First-principles data

| crystal | space group | case | method | vacuum work function [eV] |
|---|---|---|---|---|
| tetragonal Nb2Au | No. 129 | (100) slab, 5.0 Å slab | GGA-PBEsol | 3.95 |
| NiCuAl | Cmcm | (010) surface, 11.7 Å film | r²SCAN | 4.74 |
| GaBi2 | I4/mmm | (100) surface, 9.3 Å film | HSE12s | 4.18 |
| U2Pt2In | P42/mnm | (100) surface, 3.7 Å film | GGA-PBEsol | 3.44 |
| monoclinic TiSiGe | No. 13 | (001) slab, 4.2 Å slab | DFT-LDA | 4.15 |
| rhombohedral NiSe | No. 166 | sheet, 1L | HSE06+D3(BJ) | 5.00 |
| orthorhombic V2Rh3 | No. 71 | (110) slab, 8.6 Å slab | GGA-PBEsol | 4.85 |
| CaCl2-type PtO2 | - | (100) slab, 8.9 Å slab | r2SCAN+D3(BJ) | 6.84 |
| hexagonal Au3Ag3Al2 | No. 189 | (10-10) slab, 18.8 Å slab | r²SCAN | 4.61 |
| AgSO4 | I-4 | (100) surface, 5.9 Å film | HSE | 7.93 |
| Heusler YAu2In | - | (110) slab, 9.7 Å slab | v2-sregTM | 3.95 |
| trigonal HfNbInC | No. 164 | (11-20) slab, 8.1 Å slab | r²SCAN | 3.45 |
| orthorhombic Ti5TaRu6 | No. 71 | (001) slab, 19.5 Å slab | HSE | 4.54 |
| tetragonal NiCu4 | No. 87 | (110) slab, 7.9 Å slab | r²SCAN | 4.45 |
| monoclinic Ca3Ir2B | No. 15 | (100) slab, 13.4 Å slab | r²SCAN | 2.99 |
| HfPtPd2 | - | (100) film, thickness ≈ 10 Å, indexed as {110} in the underlying tetragonal cell, Ni substituted for the outermost Pd | HISS | 3.87 |
| MgLa2P2 | - | (100) film, thickness ≈ 12 Å, indices referred to the ordered cell, Y substituted for the outermost La | r²SCAN | 2.88 |
| PtPd2Cu | Cmcm | (110) surface, 10.8 Å film | HSE | 4.98 |
| tetragonal MgAg2Cu | No. 119 | (100) slab, 5.9 Å slab | DFT-LDA | 4.37 |
| trigonal ScAu2Zn2Ga | No. 164 | (11-20) slab, 8.9 Å slab | TM | 4.27 |
| Sc2PdAg | Fm-3m | (110) surface, 7.0 Å film | GGA-PBEsol | 3.54 |
| Sn | - | (110) film, ~8 Å thick, outermost Sn replaced by Bi | rMS-RPBEl | 3.86 |
| Co5NiGa6 | Cmmm | (010) surface, 18.1 Å film | GGA-PBEsol | 4.89 |
| Ca2AgN | Cmcm | (001) surface, 14.6 Å film | GGA-PBEsol | 2.93 |